Simulation summary

crystal & symmetry & functional & result \\
\hline
Bi2AlNa3 & Ibam & r2SCAN+rVV10 & formation enthalpy -0.37 eV/atom \\
Chevrel-phase Mo6SrS8 & - & r²SCAN & Im ε_inter at ħω = 0.5 eV 14; Im ε_inter at ħω = 0.75 eV 8.3; Im ε_inter at ħω = 1 eV 3.3; Im ε_inter at ħω = 1.25 eV 2.2; Im ε_inter at ħω = 1.5 eV 0.99; Im ε_inter at ħω = 2 eV 5.7 \\